Computed values

crystal  symmetry  system  functional  theoretical band gap [eV]
Ni4BGe  P4/mmm  -  optB88-vdW  0.0
RbPbI3  R-3c  -  DD-RSH-CAM  2.9
Rb2Na3Br5 (rubidium sodium bromide)  C2/m, No. 12  -  DFT-r2SCAN  4.7
HfOCl2  R3m, No. 160  at 0.5 GPa  HSE03  4.0
La3AuN3  P4/mmm  +2.25% uniaxial strain along [100], other dimensions held  HSE03+SOC  0.0
Cr3Rh4 intermetallic  I4/mmm, No. 139  -1.5% biaxial strain in the (001) plane  LAK  0.0
Ti2Co4GaAl intermetallic  P4/mmm, No. 123  P4/mmm order with 67% unlike pairs  DFT-r2SCAN  0.0
Mg4Rh2PtAu intermetallic  R-3m, No. 166  -  DFT-HSE06  0.0
IrCo5Ni intermetallic  Cmcm, No. 63  -  DFT-HSE06  0.0
AlSe (aluminum selenide)  -  two-dimensional crystal, -2% biaxial strain in its plane  HSE06@PBE  2.8
Ba4PtAg intermetallic  C2/m, No. 12  -  DFT-HSE06  0.0
Ti2Nb2CrN5 (titanium niobium chromium nitride)  R-3m, No. 166  R-3m order with 14% unlike pairs  DFT-HSE06  0.0
half-Heusler HfPtPb  -  -  GLLB-SC  0.9
Ir3Ni4  C2/m  -  DFT-r2SCAN  0.0
KRuO3  P21/c  -0.5% biaxial strain in the (001) plane  DFT-HSE06  2.3
KVN2 (potassium vanadium nitride)  Fd-3m, No. 227  -  DFT (LDA)  0.5
Ti3NbW2Ag2 intermetallic  Pmm2, No. 25  at 3 GPa  HSE12  0.0
In5GaAs2Sb4  Cm, No. 8  -  sX-LDA  0.0
P4SeO7  P-1, No. 2  -  HSE06+D3(BJ)  4.5
pyrite-type SiN2  -  +2.4% uniaxial strain along [001]  HSE12  7.2
PbCd3S2Se2  R3m, No. 160  -  DFT-HSE06  1.9
CsInAs (cesium indium arsenide)  C2/m, No. 12  -  DFT-PBEsol  0.5
Pd12In3Sn intermetallic  P4/mmm, No. 123  -  r2SCAN+rVV10  0.0
CoPd3 intermetallic  R-3m, No. 166  at 10 GPa  DFT-HSE06  0.0